We ran SevenNet-0 (machine-learned potential) on Ni5Ge(1 0 0) surface (Cmmm) (5.3 Å film) and found that its E_surf is 1.7 J m-2.

When a (001) slab of Ag2Au5Pd2 (about 8 Å thick (on the ordered crystal's own axes)) is calculated with rev-vdW-DF2 (remark: doubtful), the N(E) within ~0.2 eV of EF is 0.262 states/eV per atom.

When Ca2NF (Fd-3m) is calculated with HSE06 (remark: doubtful), the harmonic mean of the directional hole effective masses is 2.688 m0.

When Sc3CAs (Cmcm) is calculated with SOGGA, the N(E) within ~0.2 eV of EF is 0.833 states/eV per atom.

When the (10-10) surface of Pt2NiAl4 (R-3m) (3.6 Å film) is calculated with HISS, the work function is 4.1 eV.

When a substitutional zirconium impurity at the niobium site (7-fold site) in Nb3B4 (C2/m) (1 in 15) is calculated with r2SCAN, the cell length a is 4.573 Å, the length of lattice vector b is 14.15 Å, the c-axis lattice parameter is 3.148 Å, the average distance from the dopant site to its 7 nearest neighbors is 2.454 Å and the ΔV/V (per-atom volumes) is 0.938 %.

When LiSbO3 (R-3c) is calculated with HISS, the computed minimum vertical band gap is 4.990 eV.

When SnSc2N(11-20) surface (R-3m) (9.8 Å film) is calculated with r2SCAN, the work function is 3.1 eV.

When Rh2AgGa2 (P4/mbm) is calculated with PET-MAD-S 1.6 (machine-learned potential), the isotropic shear modulus μ (Hill approximation) is 54.66 GPa, the polycrystalline Young's modulus (Hill) is 146.9 GPa, the elastic stiffness c11 is 207.4 GPa, the elastic stiffness c12 is 131.6 GPa, the elastic stiffness c13 is 114.2 GPa and the elastic stiffness c33 is 285.4 GPa.

We ran r2SCAN on a neutral chlorine-on-thallium antisite in TlO3Cl (R3m) (35-atom cell, from the pure elements) and found that its formation enthalpy is 4.2 eV.

When a (010) slab of CoFeSi (about 7 Å thick) is calculated with PBEsol, the N(E) within ~0.2 eV of EF is 0.830 states/eV per atom, the DOS spin polarization near EF is -29.18 % and the maximum site-projected spin moment is 2.406 Bohr magnetons.

We ran MACE-MPA-0 (machine-learned potential) on the neutral calcium vacancy (20-fold site) in Al7Ag2Ca3 (R-3m) (48-atom cell, from the pure elements) and found that its formation enthalpy is 2.6 eV.

When BiCuAuIn(11-20) surface (P3m1) (4.3 Å film) is calculated with r²SCAN+SOC (remark: doubtful: it includes the strain energy of another functional's geometry), the E_surf is 0.6 J m-2.

We ran BEEF-vdW on a substitutional iron impurity at the aluminum site (11-fold site) in Al3Cu2 (P-3m1) (1 in 18) and found that its N(E) within ~0.4 eV of EF is 0.304 states/eV per atom, its DOS spin polarization near EF is -17.07 %, its total spin moment per cell is 1.501 Bohr magnetons and its maximum site-projected spin moment is 1.820 Bohr magnetons.

When Sn2FeSr3O9 (P-3m1) is calculated with r2SCAN, the formation energy per atom is -2.4 eV per atom.

When a substitutional phosphorus impurity at the sulfur site (site 2 of 7) in CdAg4Ge2S7 (Cc) (1 in 14) is calculated with r2SCAN, the total spin moment per cell is 1 Bohr magnetons and the maximum site-projected spin moment is 0.264 Bohr magnetons.

We ran PBEsol on HfTaAg (P4/nmm) and found that its average volume per atom is 18 A^3/atom.

When K2TlCsS2 (Pmn2_1) is calculated with r2SCAN, the formation energy per atom is -1.1 eV per atom.

We ran PBEsol on a neutral Se-on-Si antisite (next to 2 Se and 2 Si) in a sheet of Si2Se (24-atom cell, Se-rich) and found that its formation enthalpy is 1.5 eV.

When a neutral palladium-on-thallium antisite in TlPdY (P31m) (27-atom cell, from the pure elements) is calculated with PET-OMat-S (machine-learned potential), the formation enthalpy is -0.4 eV.

We ran r²SCAN+rVV10 on the (001) surface of NiNbO4 (C2/m) (12.2 Å film) and found that its work function is 6.5 eV.

When InTi2(0 1 0) surface (Cmcm) (14.4 Å film) is calculated with HSEsol, the N(E) within ~0.2 eV of EF is 0.771 states/eV per atom.

When AlPtRhHf (I-4m2) is calculated with r2SCAN, the cell length a is 4.121 Å and the c-axis lattice parameter is 7.413 Å.

We ran r2SCAN on a substitutional molybdenum impurity at the niobium site (site 1 of 6) in ordered NbAs0.25P0.75 (Pmm2) (1 in 16) and found that its cell length a is 3.366 Å, its length of lattice vector b is 6.710 Å, its c-axis lattice parameter is 11.50 Å, its average distance from the dopant site to its 6 nearest neighbors is 2.519 Å and its ΔV/V (per-atom volumes) is -0.697 %.

When the (100) surface of NaAgIn2Te4 (I-42m) (12.8 Å film) is calculated with r2SCAN, the EA is 4.2 eV.

When a substitutional yttrium impurity at the titanium site in L12 Ir3Ti (1 in 8) is calculated with PBEsol, the energy of substitution is 1.6 eV.

When a neutral arsenic-on-gallium antisite (site 1 of 5) in ordered Ga0.625Al0.375As (P1) (32-atom cell) is calculated with r2SCAN, the average outward movement of the atoms coordinating the defect site is 0.126 Å and the max. displacement of host atoms is 0.149 Å.

When Al12Ni3CoTa8 (R-3m) is calculated with PBEsol, the computed Eg is 0.0 eV.

We ran MACE-MPA-0 (machine-learned potential) on Ca2CoNiO2 (I-42m) and found that its isotropic shear modulus μ (Hill approximation) is 35.36 GPa, its polycrystalline Young's modulus (Hill) is 92.26 GPa, its ω_max(Γ) of the simulation cell is 632.7 cm⁻¹, its formation energy referenced to the P42/mmc phases of CaNiO and CaCoO is -10.98 meV atom⁻¹, its VRH Poisson's ratio is 0.305 and its speed of sound (longitudinal, polycrystalline) is 5.627 km s⁻¹.

We ran PBEsol on a substitutional phosphorus impurity at the arsenic site (site 1 of 2) in ordered AlAs0.75Sb0.25 (I-42m) (1 in 15) and found that its energy of substitution is -0.2 eV.

When Os4Mo4V3Ta5 (P-43m) is calculated with r2SCAN, the N(E) within ~0.4 eV of EF is 0.383 states/eV per atom and the formation energy referenced to the Fm-3m phases of Ta2MoOs and V2MoOs is 43.41 meV atom⁻¹.

We ran EAM (force field) on Mo9W2(1 0 0) surface (C2/m) (9.6 Å film) and found that its E_surf is 2.5 J m-2.